DFT results

Crystal, Space group, System, Functional, Remark, Result
monoclinic Ni8GeSi7, "Pm, no. 6", "+4.5% uniaxial strain along [100], other dimensions held", DFT (PBEsol), -, "near-Fermi-level density of states (DOS, window half-width ≈ 0.4 eV) 0.287 states/eV per atom; uniaxial tensile stress (negative in compression) 11.41 GPa"
tetragonal LiAg2Al intermetallic, "P4/mmm, no. 123", P4/mmm order with 33% unlike pairs, DFT-LDA, doubtful, "near-Fermi-level density of states (DOS, window half-width ≈ 0.4 eV) 0.286 states/eV per atom"